Crystal; Space group; System; Functional; Ionization potential [eV]
orthorhombic In₂AlAs₃(0 1 0) slab; Imm2; 18.9 Å thick layer; LAK; 5.25
monoclinic PbSnSTe(0 1 0) slab; P2₁/m; 8.6 Å thick layer; r²SCAN; 4.70
hexagonal Ca₂NCl(112̄0) slab; P6₃/mmc; 9.0 Å thick layer; PBEsol; 3.14
HfO2; -; (110) film, about 11 Å thick; r²SCAN; 5.86
SnPtO₄; -; Ge substituting for Sn (Ge_Sn) in a sheet, 16.7% Ge-doped; LDA; 7.77
tetragonal ordered CdS₀.₂Te₀.₈(1 0 0) slab; I4̄m2; 9.0 Å thick layer; r²SCAN; 5.56
ScInGa2N4; C2/m; (010) surface, 6.3 Å film; HSE06; 4.88
orthorhombic BaZnO₂(1 0 0) slab; Pnma; 14.9 Å thick layer; HISS+SOC; 4.16
monoclinic Si(0 1 0) slab; P2₁/m; H-passivated thin film, t = 11.5 Å; HSE06; 5.19
trigonal ordered Cd₀.₅Hg₀.₅Te(112̄0) slab; P3m1; 6.9 Å thick layer; HSE03; 5.66
orthorhombic Na₃H₂I(1 0 0) slab; Immm; 8.6 Å thick layer; PBEsol; 4.78
Ca₄GeS₅; -; (100)-cut slab, ca. 9 Å thick, in the ordered crystal's own setting; BLYP; 4.09
orthorhombic P₄N₆O(0 1 0) slab; Pnnm; 6.9 Å thick layer; HSE06; 7.44
monoclinic Tl₂ZrBr₆(0 0 1) slab; C2/m; 12.2 Å thick layer; r²SCAN; 6.87
cubic Rb₂NaRhF₆(1 1 0) slab; Fm3̄m; 9.0 Å thick layer; r²SCAN; 5.42
hexagonal LaScO₃(112̄0) slab; P6̄m2; 8.9 Å thick layer; HSE06; 5.57